DFT results

Q: What does DFT (r2SCAN) give for a Ga atom (bonded to 5 O; to 6 O without the defect; 2.34 Å from the defect) at an O vacancy holding one H (charge -1; as H on metal; the missing O was bonded to 2 In, 1 Ga and 1 Zn; nearest metals In at 1.8 Å, Zn at 1.9 Å, Ga at 2.3 Å, In at 2.6 Å and Zn at 3.0 Å) in InGaZnO4 in the amorphous phase (remark: such values missed their lab check; a learned potential made the glass; it may ionize in a larger cell; metals trap two of the electrons, and in HSE06 such forms are almost never as stable as charge +1)?
A: The ⁷¹Ga quadrupolar coupling constant C_Q is 22.4 MHz and the electric field gradient asymmetry parameter is 0.18.

Q: What does DFT (r2SCAN) give for an O atom (bonded to 1 Ga and 2 Zn; 2.98 Å from the defect) at an O vacancy with one H 2.8 Å away (charge -1; as H on metal; the missing O was bonded to 1 Ga and 2 Zn; the metals nearest to the vacant site are Zn at 1.5 Å, Ga at 1.6 Å, Zn at 1.9 Å, Zn at 3.2 Å and Zn at 3.5 Å) in amorphous GaZnO_x (Ga/Zn = 1/5) (remark: not checked against measurements; a learned potential made the glass; metals trap two of the electrons, and in HSE06 such forms are almost never as stable as charge +1; without the cell's charged background, about 0.2 eV higher per unit of positive charge; with the core hole its sign may differ)?
A: The initial-state chemical shift of the O 1s binding energy from its mean in the defect-free film is -0.40 eV and the O 1s binding energy shift in the initial-state approximation, relative to the same atom without the defect is 0.07 eV.

Task: estimate the r²SCAN with semicore states result for an O atom (bonded to 4 In at 2.17 to 2.26 Å) in amorphous InGaO_x (In/Ga = 2/1) (defect-free quenched configuration #7) (remark: such values missed their lab check; a learned potential made the glass).
Answer: ¹⁷O C_Q -2.93 MHz

Q: What does r²SCAN+rVV10 give for a ferroelectric o-phase (Pca21) ZrO2 (001) layer between two grounded W (110) contacts (8 cation planes thick, bcc W strained to fit the film, abrupt single-domain model, polarization counted from cubic fluorite, with 1 O added for each outermost cation at its top interface, polarized toward the top interface, planes counted from the interface that the polarization points away from) (remark: not checked against measurements)?
A: The layer-resolved out-of-plane cation–anion polar shift (cation layer 8) is 0.26 angstrom.

Q: What does r²SCAN+rVV10 give for EtOH adsorbed on Ge(111), with one H on each top Ge atom (molecular adsorption, coverage 0.80 nm⁻²)?
A: The Q_Bader(adsorbate), net is -0.02 e and the vacuum level shift ΔE_vac due to adsorption is 0.01 eV.

Q: What does DFT (r2SCAN) give for bulk diffusion of Br in Rh (remark: this method missed its lab check)?
A: The diffusion activation energy Q, including any defect formation is 2.88 eV.

Task: estimate the rev-vdW-DF2 result for HCOOH(ad) → HCOO(ad) + H(ad) on Cp/Ru(10-15) (Cp precoverage 1.8 × 10¹⁴ cm⁻²) (A = 1.69 nm²) (remark: this method missed its lab check on clean surfaces' barriers; the clean surface's cell may differ in width).
Answer: transition-state energy relative to that on the clean surface, both referenced to the gas phase -0.02 eV

Q: What does PBEsol on HSE06 geometries give for a F_N-Al_Ga pair in wurtzite gallium nitride (charge +1, spin 1/2, about Cs symmetry, nucleus: N with 4 Ga at 1.94 to 1.95 Å, 1.94 Å from the atom with the most spin, mean of 2 alike) (remark: this charge is never the stable one)?
A: The ¹⁴N Fermi contact hyperfine constant is 17.2 MHz, the ¹⁴N dipolar HFCC A_dip (A∥ = A_iso + 2A_dip) is 2.13 MHz and the Voronoi spin population of the atom is 0.048 electrons.

Q: What does DFT-LDA give for HfO2 (polar orthorhombic, No. 29) doped with Ca and W on 6.25% and 6.25% of the cation sites respectively (zero external stress, one Hf28Ca2W2O64 SQS supercell, one domain, index 1 for the long axis and 3 for the polar axis, pointing along P relative to fluorite) (remark: not checked against measurements)?
A: The elastic constant C11 is 396 GPa, the elastic constant C22 is 394 GPa, the elastic constant C33 is 379 GPa, the elastic constant C23 is 134 GPa, the elastic constant C13 is 127 GPa and the elastic constant C12 is 159 GPa.

Task: estimate the RPBE on r²SCAN geometries result for a Fe_Ir center in IrAl intermetallic (space group Pm-3m, no. 221).
Answer: Fe magnetic moment 0.65 μ_B

Task: estimate the DFT (r2SCAN) result for an O atom (bonded to 4 In; 2.60 Å from the defect) at an O vacancy with one H 2.8 Å away (charge -1; as H on metal; the missing O was bonded to 3 In; the metals nearest to the vacant site are In at 1.5 Å, In at 1.9 Å, In at 2.3 Å, In at 2.8 Å and In at 3.4 Å) in amorphous In-Zn oxide (In:Zn = 5:1) (remark: not checked against measurements; a learned potential made the glass; metals trap two of the electrons, and in HSE06 such forms are almost never as stable as charge +1; without the cell's charged background, about 0.2 eV higher per unit of positive charge; with the core hole its sign may differ).
Answer: initial-state chemical shift of the O 1s binding energy from its mean in the defect-free film -0.36 eV and O 1s binding energy shift in the initial-state approximation, relative to the same atom without the defect -0.22 eV

Task: estimate the rev-vdW-DF2 result for the band of the O-H stretch of hydrogen-bonded OH bonded to two Al (the higher in wavenumber of 2 such; one mode per cell) at the reacting site before the step O-SiMe3* + ZnEt2 → O-ZnEt* + SiMe3Et (earlier: SiMe3(NMe2) binds at O-H and loses NMe2 as HNMe2) on hydroxylated α-Al2O3(0001), with 15.3 bridging OH per nm² (1.4 nm² cell) (remark: such values missed their lab check in r2SCAN+rVV10).
Answer: harmonic vibrational wavenumber ν̃ 3725 cm-1